{"compound": "bare monoclinic HfO2(-111)", "system": "Hf atom (in C9H24HfN3; bonded to 3 N, and to 3 O of the surface) of the adsorbed product of the step Hf(NEtMe)4 → Hf(NEtMe)3* + NEtMe*, coverage 0.76 per nm²", "method": "r2SCAN ΔSCF on r2SCAN+rVV10 geometries", "remark": "its lab check passed, but had no case like this; its calibration, in a metal, may not carry over; the product may have lower forms; less sure for a transition metal in a compound", "hafnium 4f7/2 ionisation energy referred to the adsorbate-free surface's vacuum level after calibration against a single measured line [eV]": 21.18}